Calculated properties

Q: What does r²SCAN give for Ta3SiC2 (P6_3/mmc)?
A: The bare plasma frequency ωpl is 5.11 eV, the Fermi-surface rms average of vF is 5.18 ×10⁵ m/s, the resistivity–mean free path product (ρλ) is 10.8 ×10⁻¹⁶ Ω m², the lowest plasma frequency ωp is 4.71 eV, the largest principal plasma frequency is 5.83 eV and the best-axis ρλ is 9.36 ×10⁻¹⁶ Ω m².

Task: estimate the r²SCAN result for SrNi2Sn2 (P4/nmm).
Answer: bare plasma frequency ωpl 4.41 eV, Fermi-surface rms average of vF 5.33 ×10⁵ m/s, resistivity–mean free path product (ρλ) 13.8 ×10⁻¹⁶ Ω m², lowest plasma frequency ωp 3.17 eV, largest principal plasma frequency 4.91 eV and best-axis ρλ 10.8 ×10⁻¹⁶ Ω m²

Q: What does r2SCAN+rVV10 give for HfTeSe (P3m1)?
A: The bare plasma frequency ωpl is 0.30 eV, the Fermi-surface rms average of vF is 2.26 ×10⁵ m/s, the lowest plasma frequency ωp is 0.12 eV and the largest principal plasma frequency is 0.36 eV.

Q: What does r2SCAN+rVV10 give for Ca2InBi6 (C2/m)?
A: The bare plasma frequency ωpl is 3.83 eV, the Fermi-surface rms average of vF is 6.39 ×10⁵ m/s, the resistivity–mean free path product (ρλ) is 23.0 ×10⁻¹⁶ Ω m², the lowest plasma frequency ωp is 2.64 eV, the largest principal plasma frequency is 4.32 eV and the best-axis ρλ is 18.1 ×10⁻¹⁶ Ω m².

Task: estimate the r²SCAN result for Hf6Co5 (Immm).
Answer: bare plasma frequency ωpl 3.34 eV, Fermi-surface rms average of vF 3.82 ×10⁵ m/s, resistivity–mean free path product (ρλ) 18.4 ×10⁻¹⁶ Ω m², lowest plasma frequency ωp 2.74 eV, largest principal plasma frequency 3.78 eV and best-axis ρλ 14.6 ×10⁻¹⁶ Ω m²

Task: estimate the r²SCAN result for Zr2Zn2InGa (P-6m2).
Answer: bare plasma frequency ωpl 3.26 eV, Fermi-surface rms average of vF 4.54 ×10⁵ m/s, resistivity–mean free path product (ρλ) 22.3 ×10⁻¹⁶ Ω m², lowest plasma frequency ωp 2.41 eV, largest principal plasma frequency 4.51 eV and best-axis ρλ 12.6 ×10⁻¹⁶ Ω m²

Task: estimate the r²SCAN result for Fe6NiPd5 (Immm).
Answer: bare plasma frequency ωpl 6.09 eV, Fermi-surface rms average of vF 5.62 ×10⁵ m/s, resistivity–mean free path product (ρλ) 9.40 ×10⁻¹⁶ Ω m², lowest plasma frequency ωp 6.04 eV, largest principal plasma frequency 6.19 eV and best-axis ρλ 8.98 ×10⁻¹⁶ Ω m²

Task: estimate the r²SCAN result for Ag4Au5Ga (P-1).
Answer: bare plasma frequency ωpl 6.84 eV, Fermi-surface rms average of vF 10.7 ×10⁵ m/s, resistivity–mean free path product (ρλ) 11.7 ×10⁻¹⁶ Ω m², lowest plasma frequency ωp 6.43 eV, largest principal plasma frequency 7.07 eV and best-axis ρλ 11.1 ×10⁻¹⁶ Ω m²